{"compound": "hafnia", "space_group": "Pca21, orthorhombic", "system": "F–Mg defect pair (F_O–Mg_Hf), charge 0, spin 1/2, on the O site with 3 Hf at a mean 2.10 Å, about C1 symmetry, nucleus: O with 2 Hf at 2.00 to 2.09 Å and 1 Mg at 2.16 Å, 2.62 Å from the atom with the most spin", "method": "DD-PBE0 on HSE06 geometries", "remark": "this charge is never the stable one; the electron may be partly the host's own", "a_iso(¹⁷O) [MHz]": -9.29, "uniaxial hyperfine constant b of the oxygen-17 nucleus (A∥ = a + 2b) [MHz]": -9.40, "¹⁷O quadrupolar coupling constant C_Q [MHz]": -1.20, "site spin magnetisation (Voronoi-cell integration) [electrons]": 0.054}
{"compound": "HCl* → Cl* + H* on Al-terminated Ni2Al3(10-11)", "method": "r2SCAN+rVV10//rev-vdW-DF2", "remark": "the same calculation in rev-vdW-DF2 missed its lab check", "transition-state energy relative to the adsorbed reactant [eV]": 0.01, "TS energy vs. gas-phase reactant [eV]": -0.28}
{"compound": "θ_O = 0.5 ML on Mo(110), threefold hollow sites, (2×1)", "system": "band of the symmetric Mo-N stretch of NH2 bonded to two Mo (one mode per cell) at the reacting site after the step NH3 → NH2* + H* (NH3 dissociates at a bond to H), A_cell = 1.1 nm²", "method": "DFT-PBEsol", "remark": "the product may have lower forms", "average length of the stretching bonds [Å]": 2.148}
{"compound": "reaction Ru(dmbd)(CO)3* → Ru(dmbd)(CO)2* + CO* on Ru(0001) precovered with 3.8 NH per nm²", "system": "1.59 nm² cell, dmbd: 2,3-dimethylbutadiene", "method": "harmonic transition-state theory on RPBE//rev-vdW-DF2", "remark": "a ligand is bound by another atom than usual; may be too fast, as any rise to the separated fragments isn't counted", "log10(k_f/s⁻¹) at 200 °C": 11.3, "log10(k_f/s⁻¹) at 300 °C": 11.6, "log10(k_f/s⁻¹) at 400 °C": 11.9}
{"compound": "gas-phase abstraction Cu(P(CH3)3)Cp + NH2 → Cu(P(CH2)(CH3)2)Cp + NH3", "method": "ωB97M-V//ωB97X-D3(BJ)", "Eckart tunnelling correction κ for the highest-energy TS at 100 °C": 1, "Eckart tunnelling correction κ for the highest-energy TS at 200 °C": 1, "Eckart tunnelling correction κ for the highest-energy TS at 300 °C": 1, "Eckart tunnelling correction κ for the highest-energy TS at 400 °C": 1}
{"compound": "near-interface oxygen interstitial in SiO2/4H-SiC(11-20)", "system": "0.0 Å from interface 1 in a-SiO2, bonded to 3 Si for q = +2 and to 2 Si for q = -2", "method": "DFT-HSE06", "remark": "one site in one model; includes a wider rearrangement of the stack; the defect moves or rebonds away from this site; its depth differs with its charge; this method missed its lab check", "trap energy E_T − E_V for the +2/0 transition, with E_V of 4H-SiC [eV]": 1.03, "ε(+2/0) relative to the conduction band minimum of 4H-SiC, measured downward [eV]": 2.11, "(+2/0) charge transition level above the VBM of amorphous SiO2 [eV]": 3.44, "separation between the amorphous SiO2 conduction-band edge and the +2/0 trap level, E_C − E_t [eV]": 4.04}
{"compound": "Zn(C2H5)2(ads) → Zn(C2H5)(ads) + C2H5(ads) on Cl-covered Ir(111), initial Cl coverage 6.8 atoms nm⁻²", "system": "lateral cell area: 1.03 nm²", "method": "harmonic transition-state theory on RPBE//rev-vdW-DF2", "remark": "an adsorbed state may be short-lived; it may split as it lands; the saddle is mainly another motion than the bond's breaking; may be too fast, as any rise to the separated fragments isn't counted; the reactant is unbound in this method, so this means little", "log10(k_f/s⁻¹) at 200 °C": 10.9, "log10(k_f/s⁻¹) at 300 °C": 11.1, "log10(k_f/s⁻¹) at 400 °C": 11.3}
{"compound": "gaseous CrCl3", "system": "name: chromium trichloride", "method": "binary-encounter-Bethe (BEB) theory on G0W0 levels//ωB97X-D3(BJ)", "remark": "not checked against measurements", "Maxwellian EII rate coefficient at kT_e = 2 eV [m³/s]": 2.1e-16, "Maxwellian EII rate coefficient at kT_e = 3 eV [m³/s]": 2.2e-15, "Maxwellian EII rate coefficient at kT_e = 5 eV [m³/s]": 1.6e-14, "Maxwellian EII rate coefficient at kT_e = 10 eV [m³/s]": 9e-14}